First-principles data

crystal & space group & system & method & remark & calculated largest eigenvalue gap in the neighborhood of the Fermi level [eV] & calculated gap between the highest occupied and lowest unoccupied levels [eV] & lab value \\
\hline
Zr$_{3}$GeO$_{8}$ & I$\bar{4}$2m & neutral O vacancy (VO) (3-fold site), 24-atom cell & LDA & - & 2.422 & 0.648 & - \\
BeZnSe2 & P3m1 & neutral Be-on-Zn antisite, 36-atom cell & PBE0@PBE & - & 4.144 & 4.144 & - \\
ordered Sn$_{0.2}$Si$_{0.8}$C & I$\bar{4}$m2 & - & PBE & - & 1.085 & 1.085 & - \\
ordered WS$_{0.5}$Se$_{1.5}$ & P3m1 & Sb substituting for Se (SbSe) (site 2 of 3), 1 in 12 & LDA & - & 0.614 & 0.000 & - \\
Ge3SiO8 & P2/m & N substituting for O (site 3 of 4), 3.12% N & PBEsol & - & 1.112 & 0.648 & - \\
ordered In$_{0.5}$Al$_{0.5}$P$_{0.5}$As$_{0.5}$ & Pmm2 & Mg substituting for Al (MgAl), 1 in 8 & optB88-vdW & - & 1.190 & 0.000 & - \\
rutile NiF$_{2}$ & - & Fe substituting for Ni (FeNi), 1 in 8 & PBEsol & doubtful: the moment doesn't fit the electron count, so bands are partly filled on this k-mesh & 1.021 & 0.000 & undoped NiF2 (P42/mnm): band gap = 9.0 eV \\
GaAl5As6 & Pmm2 & - & PBE & - & 1.432 & 1.432 & - \\
RbInS$_{2}$ & I4/mcm & - & HSE06@PBE & - & 3.163 & 3.163 & - \\
ordered Si$_{0.5}$Ge$_{0.5}$ & P6$_{3}$mc & - & HSEsol & - & 0.925 & 0.925 & Si0.5Ge0.5 (alloy, amorphous): optical gap = 1.43 eV (film, hydrogenated a-Si,Ge:H, about 50 at.% Ge, magnetron sputtered, Tauc plot) \\
Cd$_{3}$BeS$_{2}$Se$_{2}$ & Cmm2 & Cu substituting for Be (CuBe), 1 in 4 & r2SCAN & - & 1.464 & 0.000 & - \\
Mg5Zn2O7 & C2/m & neutral O vacancy (next to 3 Mg and 3 Zn), 56-atom cell & r²SCAN+D3(BJ)-ATM & - & 2.909 & 2.909 & - \\